First-principles data

Crystal, Method, Remark, ΔH_diss(298 K) of the bond [kJ/mol]
the gas-phase reaction BCl3 → BCl2 + Cl, CCSD(T)//PBE0-D3(BJ), not checked against measurements, 488.1